Calculated properties

According to HSE06 hybrid DFT, CuO14S2Te2Yb2 (P-1, No. 2) has a theoretical E_g^dir of 4.19 eV.

According to r2SCAN meta-GGA, CeLi8O6 (R-3, No. 148) has an average Bader volume per Li atom of 3.0 Å^3, an average Bader volume per Ce atom of 15.4 Å^3 and an average Bader volume per O atom of 17.5 Å^3.

At the HSE06 hybrid DFT level, CeO6Rb2U (Fm-3m, No. 225) shows a theoretical electronic band gap of 3.6 eV.

According to r2SCAN+rVV10, Ba2Np3S8 (C2/m, No. 12) has an average volume per atom of 30 Å3/atom.

According to r2SCAN+rVV10 shifted to the HSE06 gap, Li2Rb2Se4Ti (P42/mcm, No. 132) has a RI at 589 nm (polarization ⊥ c) of 2.26 and an index of refraction along c at a wavelength of 589 nm of 2.25.

At the r2SCAN meta-GGA level, TlCdF3 (R3c) shows an average Bader volume per Tl atom of 27.7 Å^3, an average Bader volume per Cd atom of 13.7 Å^3 and an average Bader volume per F atom of 14.4 Å^3.

According to r2SCAN meta-GGA, Cs2F12Ga3K (R-3m, No. 166) has an average volume per atom of 16 Å3/atom.

According to r2SCAN meta-GGA, B4O12Sb2Sr (C2/c, No. 15) has a B_0 of 84 GPa.

At the r2SCAN+rVV10 level, TlIn2PaCl8 (P2/m) shows an n-type DOS effective mass of 23 mₑ, a conduction band effective density of states N_c at room temperature of 2.7e+21 cm^-3, a splitting between the lowest and second-lowest conduction bands of 0.18 eV, a hole eff. mass of 5.5 mₑ, an effective mass of holes within the layers of 4.8 mₑ and a valence-band density-of-states effective mass of 7.3 mₑ.

According to r2SCAN meta-GGA, Ir-193 Moessbauer spectrometry of IrNb8 (Fmmm, No. 69) has a δ(Ir) relative to metallic Ir of 1.52 mm/s.

At the r2SCAN meta-GGA level, F13Tl5Zr2 (C2/m, No. 12) shows a formation energy of -3.0 eV per atom.

According to r2SCAN meta-GGA, Cu5Pd6Sc (Cmmm, No. 65) has a ρλ along the worst axis of 20.2 ×10⁻¹⁶ Ω m².